{"formula": "V_W near the a-HfO2/1L-WSe2 interface", "case": "3.2 Å from interface 2 on the monolayer WSe2 side, 6-fold Se-coordinated site", "xc": "TASK", "remark": "one site in one model; the carrier is trapped on other atoms nearby; the same calculation in HSE06 missed its lab check", "Hubbard U of the defect level, U_eff, with q = 0 as the middle charge state [eV]": 0.44}
{"formula": "O_i point defect near the interface of a-HfO2 on a-In2O3", "case": "2.3 Å from interface 2 in a-In2O3, coordinated by 1 In and 1 O in the +2 charge state and by 3 In in the -2 charge state", "xc": "DFT (r2SCAN)", "remark": "one site in one model; the defect moves or rebonds away from this site; not converged with the cell's size; its depth differs with its charge; the same calculation in HSE06 missed its lab check", "Hubbard U of the defect level, U_eff, with q = 0 as the middle charge state [eV]": 0.78, "Hubbard U of the defect level, U_eff, with q = -1 as the middle charge state [eV]": -0.18}
{"formula": "As vacancy near the Al2O3/In0.5Ga0.5As(001) interface with As termination", "case": "interface 1 (Al2O3 on the upper As-terminated (001) face of In0.5Ga0.5As), 3.8 Å into In0.5Ga0.5As, bonded to 2 Ga + 2 In", "xc": "TASK", "remark": "one site in one model; includes a wider rearrangement of the stack; the same calculation in HSE06 missed its lab check", "Hubbard U of the defect level, U_eff, with q = +2 as the middle charge state [eV]": -0.84, "Hubbard U of the defect level, U_eff, with q = +1 as the middle charge state [eV]": 1.46}
{"formula": "H interstitial near where SiO2 meets the (1-100) face of GaN", "case": "distance 1.3 Å into GaN from interface 2, bonding: 1 N at q = +1, 3 Ga at q = -1", "xc": "hybrid DFT (HSE06)", "remark": "one site in one model; the H stays a proton, with its electrons on the stack's own atoms; its depth differs with its charge; this method missed its lab check", "Hubbard U of the defect level, U_eff, with q = 0 as the middle charge state [eV]": -0.17}
{"formula": "As vacancy near the interface of In0.5Al0.5As strained in-plane to the In0.5Ga0.5As(001) lattice", "case": "9.5 Å from interface 2 on the In0.5Ga0.5As side, at a site with 2 Ga and 2 In nearest neighbours", "xc": "DFT (r2SCAN)", "remark": "one site in one model; not converged with the cell's size; the same calculation in HSE06 missed its lab check", "Hubbard U of the defect level, U_eff, with q = 0 as the middle charge state [eV]": -0.05, "Hubbard U of the defect level, U_eff, with q = -1 as the middle charge state [eV]": 0.41}
{"formula": "vacant arsenic site near the boundary between the HfO2 overlayer and gallium-terminated GaAs(001)", "case": "7.6 Å deep in GaAs, measured from interface 1 (upper cation-terminated (001) face of GaAs against HfO2), 4 Ga neighbours", "xc": "TASK", "remark": "one site in one model; includes a wider rearrangement of the stack; the same calculation in HSE06 missed its lab check", "Hubbard U of the defect level, U_eff, with q = -1 as the middle charge state [eV]": 1.09}
{"formula": "near-interfacial N atom occupying one Si site in a stack of SiO2 on the polar planes of 4H-SiC", "case": "0.6 Å deep in 4H-SiC from interface 2, SiO2 on the (000-1) C face, 4-fold C-coordinated site", "xc": "HISS", "remark": "one site in one model; includes a wider rearrangement of the stack; its depth differs with its charge; the same calculation in HSE06 missed its lab check", "Hubbard U of the defect level, U_eff, with q = +2 as the middle charge state [eV]": 0.69, "Hubbard U of the defect level, U_eff, with q = +1 as the middle charge state [eV]": 2.56}
{"formula": "interstitial H near the interface of pseudomorphic In0.5Ga0.5P on GaAs(001)", "case": "7.1 Å into the GaAs from interface 1, bonded to 1 As + 1 Ga at charge +1, bonded to 1 Ga at charge -1", "xc": "TASK", "remark": "one site in one model; the same calculation in HSE06 missed its lab check", "Hubbard U of the defect level, U_eff, with q = 0 as the middle charge state [eV]": -0.87}
{"formula": "interstitial O near the interface of amorphous Al2O3 on amorphous SiO2", "case": "4.7 Å into the amorphous Al2O3 from interface 1, bonded to 2 Al + 1 O at charge +1, bonded to 3 Al at charge -2", "xc": "hybrid DFT (HSE06)", "remark": "one site in one model; includes a wider rearrangement of the stack; not converged with the cell's size; its depth differs with its charge; this method missed its lab check", "Hubbard U of the defect level, U_eff, with q = 0 as the middle charge state [eV]": 2.31}
{"formula": "O-vacancy defect near the interface of an amorphous HfO2 film on amorphous Al2O3", "case": "a-Al2O3 side, 0.1 Å from interface 1, local coordination 1 Al + 2 Hf", "xc": "HISS", "remark": "one site in one model; a nearby site is lower; a lower state of another sort isn't counted; the same calculation in HSE06 missed its lab check", "Hubbard U of the defect level, U_eff, with q = 0 as the middle charge state [eV]": 0.88}
{"formula": "interstitial O in amorphous In-Ga oxide (In:Ga = 1:2)", "case": "at a site where it rests at charge 0 as a peroxide ion, with O bonded to Ga at 1.95 Å, In at 2.25 Å, and O bonded to Ga at 1.97 Å, In at 2.30 Å", "xc": "DFT (r2SCAN)", "remark": "a learned potential made the glass; not checked against measurements, and a related check on crystals missed; a single hole may be bound too weakly; one site in one model; includes a lasting rearrangement of the glass; a lower form of another sort isn't counted", "effective electron–electron correlation energy U [eV]": -0.69}
{"formula": "N_O near the SiO2/Al0.25Ga0.75N polar-face interfaces", "case": "Al0.25Ga0.75N(000-1)/a-SiO2, N face, interface 2, 5.5 Å into a-SiO2, site coordinated by 2 Si", "xc": "HISS", "remark": "one site in one model; not converged with the cell's size; an unsure charge correction; the same calculation in HSE06 missed its lab check", "Hubbard U of the defect level, U_eff, with q = +2 as the middle charge state [eV]": 1.05}
{"formula": "interstitial H near the interface of Si3N4 on the polar faces of GaN", "case": "3.7 Å into the GaN from interface 1, the Ga face, (0001), of GaN against Si3N4, bonded to 1 N at charge +1, bonded to 2 Ga at charge -1", "xc": "DFT (r2SCAN)", "remark": "one site in one model; the H stays a proton, with its electrons on the stack's own atoms; its depth differs with its charge; the same calculation in HSE06 missed its lab check", "Hubbard U of the defect level, U_eff, with q = 0 as the middle charge state [eV]": -0.77}
{"formula": "lanthanum substituting for hafnium near the interface of amorphous HfO2 on amorphous InGaZn4O7", "case": "0.8 Å from interface 1 in a-HfO2, coordinated by 5 O", "xc": "HISS", "remark": "one site in one model; involves a charge at which the stack's own anions bond to each other; the same calculation in HSE06 missed its lab check", "Hubbard U of the defect level, U_eff, with q = 0 as the middle charge state [eV]": -1.46}
{"formula": "germanium vacancy (V_Ge) in the vicinity of the Ge(001)-HfO2 interface", "case": "interface 1: upper (001) face of Ge next to HfO2, distance into Ge: 3.2 Å, site coordination: 4 Ge", "xc": "TASK", "remark": "one site in one model; includes a wider rearrangement of the stack; an unsure charge correction; the same calculation in HSE06 missed its lab check", "Hubbard U of the defect level, U_eff, with q = +3 as the middle charge state [eV]": 0.21, "Hubbard U of the defect level, U_eff, with q = +2 as the middle charge state [eV]": 0.56, "Hubbard U of the defect level, U_eff, with q = +1 as the middle charge state [eV]": 0.17}